Computed values

Q: What does r²SCAN ΔSCF on r²SCAN+rVV10 geometries give for a C atom (bonded to 3 H and Al; one of 2 alike) of intact adsorbed AlHMe2 on a-HfO$_2$ functionalized with OH at 6.7 groups/nm² (surface coverage 0.84 nm⁻²) (remark: its lab check passed, but had no case like this; one small patch, and a learned potential made the glass)?
A: The C 1s binding energy (referenced to the vacuum level of the adsorbate-free surface, calibrated to one measured line) is 287.71 eV.